Computed values

compound; case; functional; remark; Bader charge of that O [e]
interstitial O in amorphous InGaZnO4 of low density (5.53 g/cm³); charge -1, with O bonded to Ga at 1.92 Å, Zn at 2.04 Å, Zn at 2.05 Å, In at 2.28 Å; r²SCAN; a learned potential made the glass; -1.22